Computed values

Ga2AlNP2 (Imm2), (100)-oriented surface, 5.4 Å film by PBE → ionization energy 4.98 eV
Nb5CN4 (I4/m) by PET-OMat-S (machine-learned potential) → bulk modulus 284 GPa
Bi3SbTe6 (Cm), neutral antimony on the bismuth site (site 3 of 3), 30-atom cell, from the pure elements by SevenNet-0+D3(BJ) (machine-learned potential) → formation energy 0.26 eV
In3Al3SbP2As3 (P31m), substitutional gallium on the aluminum site, 1 in 9 by HSE06@PBE → calculated widest gap near the Fermi level 1.572 eV, calculated gap between filled and empty levels 1.572 eV
GaSc5N6 (P-6m2), neutral vacant scandium site (site 3 of 3), 36-atom cell by PBEsol (remark: doubtful: the moment doesn't fit the electron count, so bands are partly filled on this k-mesh) → net spin moment of the cell 2.062 μB, largest spin moment on one atom 0.302 μB
ZrSn3S8 (C2/m), two-dimensional (2D) nanosheet, 1 layer by PBE0@PBE → ionization energy 7.62 eV
Pt4Pd (C2/m), substitutional nickel on the platinum site (next to 2 Pd and 10 Pt), under +0.5% of biaxial strain in the (001) plane ({311} on the underlying cubic axes), 8.33% Ni by PBEsol → lattice constant a 9.217 Å, lattice constant b 2.777 Å, lattice constant c 6.708 Å, mean distance from the doped site to its 12 nearest neighbours 2.728 Å, change in volume per atom -1.200 %
LaScNb2O8 (I-4), neutral vacant niobium site (site 1 of 2), 24-atom cell, from the pure elements by PBE → formation energy 15.46 eV
ordered In1.5Al0.5O3 (R3), neutral vacant indium site (site 3 of 3), 40-atom cell by PBEsol → mean outward shift of the defect site's first shell of neighbours 0.135 Å, largest shift of a host atom 0.330 Å
BaPbTiSnO6 (Imm2) by vdW-DF → formation energy -2.43 eV per atom
epsilon-FeSi-type NiSi, (001)-oriented surface, 6.7 Å film by MACE-MPA-0 (machine-learned potential) → surface energy 1.25 J/m²
Mg5ZnO6 (Cmmm), (010)-oriented surface, 6.3 Å film by r2SCAN → ionization energy 4.52 eV
BiSbTe3 (R3m), two-dimensional (2D) nanosheet, 2 layers by LDA → ionization energy 5.15 eV
TaW5Mo2 (Pm), substitutional iron on the tungsten site (next to 2 Mo and 6 W), 1 in 20 by r2SCAN → density of states within about 0.4 eV of the Fermi level 0.442 states/eV per atom, spin polarisation near the Fermi level 6.06 %, largest spin moment on one atom 2.724 μB
CaMgH4 (I4_1md) by PBE (remark: doubtful: it includes the strain energy of another functional's geometry) → energy of mixing from MgH2 and CaH2 in the P42/mnm structure 17.86 meV/atom
sinoite (Si2N2O), (010)-oriented surface, 8.3 Å film by PBE (remark: doubtful: it includes the strain energy of another functional's geometry) → surface energy 2.03 J/m²